Computed values

Crystal	System	Functional	Remark	Threshold recoil energy [eV]	Recoil threshold in units of the frozen-atom removal energy
HBr-modified Si(100) (3.4 HBr nm⁻² added to the bare p(2×2) buckled-dimer surface)	recoil ejection of H from the surface, H coordinated to 1 Si of the surface, topmost atom 0.62 Å higher, H kicked straight out along the normal, lateral cell area 1.18 nm², 0 K	r²SCAN molecular dynamics	this method missed its lab check on differences between elements' cohesive energies	3.62	1.03